First-principles data

When the reaction MoO2Cl2 → MoO2Cl* + Cl* at a full inhibitor layer of butanethiol (bound by BuSH → C4H9S* + ½ H2; 5.7 per nm²) on Ru(0001) with O adatoms occupying 25% of the hcp hollow sites in a (2×2) array (at a gas pressure of 10 Pa, in a 1.76 nm² simulation cell) is calculated with transition-state theory on r2SCAN+rVV10 (remark: not checked against measurements; from a constrained structure, not a true saddle; the inhibitors move aside, over an unknown barrier; the top may be a constrained point on the way into the layer; with estimated vibrations), the log10 of the attempt frequency for reaction from the adsorbed state in s⁻¹ at 400 °C is 12.8 and the log10 k_fwd (k_fwd in s⁻¹, adsorbed reactant) at 400 °C is 0.6.